Computed values

1. CaAuO$_{2}$ in C2/m, No. 12: PBEsol compression modulus 104 GPa
2. AuAlO$_{2}$ in Pna2$_{1}$, No. 33: PBEsol compression modulus 95 GPa